clean NiSi(010) (Pnma setting, b the shortest axis), surface Ni atom (bonded to 4 Si, and to C and Ni of the adsorbate; 0.3 Å above the adsorbate-free surface's top heavy atom) beside intact adsorbed Ni(CO)4, adsorption density 0.89 nm⁻² by PBEsol ΔSCF on r2SCAN+rVV10 geometries (remark: its lab check passed, but had no case like this; the thin slab distorts; the surface is metastable, as it has a lower form; partly dissociated, with a bond stretched by over 18%; at best metastable, as a reacted form is lower) => core-level Ni 2p3/2 binding-energy shift (relative to the substrate's own line) 0.05 eV